formula & space group & system & expt. & method & computed lowest direct band-gap energy E$_{dir}$ [eV] \\
\hline
(100)-oriented CdHgZnS$_3$ surface & P2$_1$ & 12.0 Å film & - & HSE06 & 2.358 \\
MgBeZnTe3 & P3m1 & (11-20) surface, 8.5 Å film & - & HISS+SOC & 3.291 \\
(11-20)-oriented CaAlAsO surface & P6$_3$mc & 3.9 Å film & - & HSE06 & 3.129 \\
In3NSb2 & I-4m2 & (100) surface, 6.3 Å film & - & HSE06 & 0.371 \\
(11-20)-oriented Rb$_2$NaRhBr$_6$ surface & P-3m1 & 11.0 Å film & - & HSE12s & 3.122 \\
(10-10)-oriented YSeF surface & P6$_3$/mmc & 7.0 Å film & - & vdW-DF-cx & 2.529 \\
(100)-oriented GaAl$_3$BAs$_5$ surface & Imm2 & 7.7 Å film & - & HSE06 & 1.487 \\
(110)-oriented TiO$_2$-II surface & - & 10.5 Å film & bulk TiO2 (anatase, I41/amd): smallest direct gap = 3.5 eV & HSE06 & 4.313 \\